Computed values

crystal; case; functional; remark; E_sol vs. Y2O3 (bixbyite, consumed) and ZrO2 (monoclinic, released) [eV per Y]; vacuum-level step change abs(ΔE_vac(doped) − ΔE_vac(undoped)) [eV]
unsupported 6-cation-layer ZrO2 (001) slab cleaved from the monoclinic P21/c phase; 2×1 cell, bare, 2 Y on Zr sites and 1 O vacancy per 54 Å² cell, dopants in the middle layers; r2SCAN on r2SCAN+rVV10 geometries; "not checked against measurements; the doped film is only metastable"; 0.516; 0.06